DFT results

Within DFT-PBEsol, triclinic Ga9ZnMn2 (space group P1, no. 1) (middle pair) is found to have a D(E) averaged from about 0.4 eV below to about 0.4 eV above EF of 0.618 states/eV per atom, a spin polarization ratio near the Fermi energy of -17.73 %, a total spin magnetic moment of the cell of 6.352 μB, a largest atomic spin magnetic moment of 1.763 μB and a pair association energy (negative favors association) of -0.029 eV. Within DFT-PBEsol, the (1 0 0) facet of monoclinic Sn6AuPdSb2 (space group C2, no. 5) (11.6 Å film) (remark: doubtful: the cells may differ in a second way, such as a distortion that only some of them made, so their differences needn't come from the stated change) is found to have an E_surf of 0.44 J/m^2. Within DFT (LDA), orthorhombic Sn2Ge3C (space group Imm2, no. 44) is found to have a K0 of 75 GPa. orthorhombic SnGa2In2Ag7 (space group Cmmm, no. 65) was studied in DFT-HSE06, where its D(E) averaged from about 0.4 eV below to about 0.4 eV above EF equals 0.271 states/eV per atom.